Computed values

Compound & System & Theory & Remark & Result \\
\hline
parallel-aligned InSe homobilayer with AbbA-BccB stacking order & under a vertical pressure of 0.5 GPa, sites lettered from the bottom, anions in capitals & HSE06-D3(BJ) on r²SCAN+rVV10 geometries & not checked against measurements & electrostatic potential of the top vacuum region relative to the bottom one -0.6 mV \\
the gas-phase dissociative electron attachment e⁻ + Mo(EtCp)H2 → MoH2⁻ + EtCp & - & r²SCAN-D4//ωB97X-D3(BJ) & not checked against measurements & thermodynamic threshold energy at 0 K 2.24 eV \\
non-crystalline InGaZnO4 formed by cooling at 270 kelvin per picosecond & O atom (neighbours Zn at 1.84 Å (which has 3 O), In at 2.09 Å (6 O), In at 2.11 Å (6 O); 3.0 Å from the defect) at an O vacancy (charge 0; the missing O was bonded to 1 In, 1 Ga and 2 Zn; nearest metals Ga at 1.7 Å, In at 1.8 Å, Zn at 2.5 Å, Zn at 2.6 Å and Ga at 3.4 Å) & r2SCAN & not checked against measurements; a learned potential made the glass; with the core hole its sign may differ & O 1s BE shift (initial state only) vs. mean O BE of the defect-free film -0.52 eV; initial-state chemical shift of the O 1s XPS binding energy from the same atom's defect-free value 0.27 eV \\
In2O3 in the amorphous state & O atom (bonded to 3 In; to 4 In without the defect; 3.21 Å from the defect) at an O vacancy (charge +2; the missing O was bonded to 4 In; nearest metals In at 2.2 Å, In at 2.5 Å, In at 2.9 Å, In at 3.0 Å and In at 3.6 Å) & LAK on r²SCAN geometries & such values missed their lab check; a learned potential made the glass & ¹⁷O quadrupolar coupling constant C_Q 3.14 MHz \\
the third intermediate in the aqueous cleavage of the Si-Ge bond of Si(OSiH3)3-GeH3 (a cluster model of SiGe under its native oxide) by F⁻ & 3 further explicit waters, etchant at 1 mol/L, associative path; at this point: with the bond broken and a new group on the center & B3LYP-D4/C-PCM & - & d(Si–Ge) for the bond to the leaving group 4.269 Å; internuclear separation R(Si–F) of the new bond 1.730 Å; new bond–leaving group bond angle 136 deg \\
interstitial Mo in amorphous Zn2SiO4 & charge 0, mean over cells' lowest sites & DD-PBE0 on r²SCAN geometries & not checked against measurements; a learned potential made the glass; charge or spin leaves the guest in some cells; an electronic state is unsure & solution energy referenced to the isolated Mo atom -2.54 eV \\
β-Mn-type Mo3Re2C & r2SCAN structure & r²SCAN+SOC + Boltzmann transport with a constant mean free path & the same calculation in r2SCAN missed its lab check & normal Hall coefficient at 295 K (low field, negative for n-type conduction) -1.26 ×10⁻¹⁰ m³/C \\
the gas-phase dissociation SnMe3(CH2SiMe3)⁺ → SnMe2(CH2SiMe3)⁺ + CH3 & - & ωB97M-V//ωB97X-D3(BJ) & not checked against measurements & energy of dissociation at 0 K 0.67 eV \\
bare monoclinic HfO2(-111) & ordered monolayer of the phosphonic acid C11H25O3P (R-PO(OH)2 → RPO3H* + H*, R = undecyl, H* on a surface anion), 2.29 molecules per nm², 1 per cell & optB88-vdW on rev-vdW-DF2 geometries & this kind of calculation missed its lab check; such changes were mostly too negative; protons moved, so the layer isn't quite the equation's product & work function shift ΔΦ on coating (vacuum-level step, excluding band bending) -1.35 eV \\
*CH2CH → *CH2C + *H over Ru(0001) & - & rev-vdW-DF2 & this method missed its lab check & E_TS − E_IS, with the adsorbed reactant as initial state 0.10 eV \\
Hf substituting for one Mo atom at a depth of 1.1 Å in Si-terminated tetragonal MoSi2(112) & - & rev-vdW-DF2 & - & h_Hf above the clean-surface top atomic plane -0.86 Å; shift of Hf from its lattice site 0.29 Å; distance from the hafnium atom to its nearest silicon neighbor 2.64 Å; partial charge on Hf from Bader analysis 1.20 e; maximum host-atom displacement 0.26 Å \\
surface dissociation step CCCC(ad) → 2 C2(ad) on NiAl(110), Al/Ni termination & - & rev-vdW-DF2 & not checked against measurements & reaction energy E_rxn, non-interacting separate adsorbates -0.64 eV \\